compound	symmetry	system	theory	result
theta-Al2O3	C2/m	N on O's site next to a vacancy of Al, charge 0, spin 1, on the Al site with 4 O at a mean 1.77 Å and the O site with 3 Al at a mean 1.83 Å, about Cs symmetry, nucleus: Al with 6 O at 1.84 to 2.02 Å, 2.64 Å from the atom with the most spin, mean of 2 alike	HSE06	²⁷Al quadrupolar coupling constant 3.70 MHz; asymmetry parameter η 0.75; Voronoi spin population of the atom 0.013 electrons; integrated s spin density inside the atomic PAW sphere 0.005 electrons; p-orbital spin population in the atom's PAW sphere 0.006 electrons; integrated d spin density inside the atomic PAW sphere 0.003 electrons
AlN	-	carbon–lithium complex (C<sub>N</sub>–Li<sub>Al</sub>), charge -2, spin 1/2, about C3v symmetry, nucleus: Al with 1 C at 1.89 Å and 3 N at 1.89 to 1.94 Å, 1.89 Å from the atom with the most spin, mean of 3 alike	PBEsol on HSE06 geometries	²⁷Al quadrupolar coupling constant -9.85 MHz; Voronoi spin population of the atom 0.014 electrons